InC2N3 in P-1 by optB86b-vdW → volume per atom 15.8 Å³ per atom
LiMgCl3 in C2/m by r2SCAN+rVV10 → volume per atom 20.0 Å³ per atom
Eu3SiO5 in P4/ncc by r2SCAN → volume per atom 14.1 Å³ per atom
CsCl-type LaCd by r2SCAN → highest magnetic moment on any atom 0.20 μB, saturation magnetization 0.08 T, spin polarization ratio at the Fermi energy (absolute value) 33 %, lowest energy among non-FM spin configurations, referenced to FM 15 meV per magnetic atom
BaCd2Sb2 in P-3m1 by r2SCAN+rVV10 → largest principal effective mass of holes 0.46 m_0, energy separation between the highest and second-highest valence bands at the VBM k-point 0.00 eV, minimum interband spacing to the next-higher band over near-edge electron states 0.76 eV, closest approach in energy of the top valence band to the next lower band around the VBM 0.00 eV, energy separation between the CBM and the opposite-spin conduction band edge 0.00 eV, absolute VBM offset between spin channels 0.00 eV
cubic perovskite caesium magnesium fluoride by r2SCAN (remark: without LO-TO splitting) → maximum zone-center phonon frequency (no LO-TO splitting) 303 cm-1
ZnAuVO4 in I-4 by r2SCAN → volume per atom 15.2 Å³ per atom
TiRhGa in F-43m by r2SCAN → formation energy from the elements -0.55 eV/atom
Ta2CuZn3 in R-3m by r2SCAN → formation energy from the elements -0.12 eV/atom
Rb12Zr6AsF33 in P1 by r2SCAN → theoretical band gap 2.07 eV
MgRh4Al3 in P4/mmm by PBEsol → e-ph-limited resistivity at 300 K, minimised over current direction 3.57 μΩ-cm, resistivity anisotropy ρ_max/ρ_min 1.09, ρ(300 K) for 8 nm × 8 nm wire 28.1 μΩ-cm
Hf3Zr3CoTe2 in P-62m by r2SCAN+rVV10, from the Fermi surface → average unscreened plasma frequency 3.27 eV
Na2AgSbS3 in P2_1/m by r2SCAN → CBM effective mass 0.73 m_0
NaLi2H3 in Cmc2_1, carriers: holes by PBEsol, with the gap widened to HSE06's → optical dielectric constant ε∞ with the gap opened to match HSE06 2.9, static relative permittivity εr with the bandgap opened to match HSE06 6.2
LiInS2 (lithium indium sulfide) in Cmmm by PBEsol → formation energy from the elements -0.91 eV/atom
LiMo2H3 in P-3m1 by r2SCAN → mass per unit volume 6.33 g/cm^3, ΔE vs. competing phases 121 meV/atom, DOS(EF) 0.30 per eV per atom
Pb2ThGe2O8 in R-3m by r2SCAN → electronic dielectric constant 4.82
TaSb in P-6m2 by r2SCAN+rVV10 → theoretical band gap 0.00 eV
IBr (iodine bromide) in Cmcm by rev-vdW-DF2 → mass per unit volume 4.71 g/cm^3, ΔE vs. competing phases -32 meV/atom [lab value: IBr (orthorhombic, Cmc21): density = 4.3 g/cm³ (298 K)]
Hf3Se2S7 in P-1 by a calculation of effective masses (r2SCAN on HSE06+D3's structure, without spin-orbit coupling) → direction-averaged hole mass 0.83 m_0, m*_DOS,e 1.51 m_0, minimum directional electron effective mass 0.07 m_0, energy of the next band above the CBM at the same k-point, relative to the CBM 0.23 eV, density of states effective mass of holes mdh 1.75 m_0, lowest hole effective mass in any crystal direction 0.40 m_0
layered lithium cobaltate in R-3m by r2SCAN+U → Debye velocity vD 4.93 km/s, maximum speed of sound in any direction 8.92 km/s, min. single-crystal sound speed (all directions) 3.66 km/s, characteristic acoustic impedance of the polycrystalline material 39.4 MRayl, Cahill's glass limit of the phonon thermal conductivity at 300 K 1.68 W/mK
SeBr2Cl2 in I-42m by r2SCAN+rVV10 with independent particles and HSE06's gap → electronic contribution to the relative permittivity at the independent-particle level 5.39, νd 9.2, variation of the optical absorption onset with polarisation 0.07 eV, absorption coefficient at 589 nm 0.00 per μm
K2CuTaSe4 in Fddd by r2SCAN+rVV10 → formation energy from the elements -1.09 eV/atom
Ca7GeN6 in Pbcn by r2SCAN → mass per unit volume 3.33 g/cm^3, ΔE vs. competing phases -1 meV/atom, cohesive energy 4.35 eV/atom